Computed values

| Formula | Case | Functional | Remark | Total electron impact ionisation cross-section at 8 eV [Å²] | Total electron impact ionisation cross-section at 10 eV [Å²] | Total electron impact ionisation cross-section at 12 eV [Å²] |
|---|---|---|---|---|---|---|
| gaseous VMe4 | name: tetramethylvanadium | binary-encounter-Bethe (BEB) theory on Hartree-Fock orbitals with an ωB97M-V threshold | not checked against measurements | 0.0344 | 0.163 | 0.572 |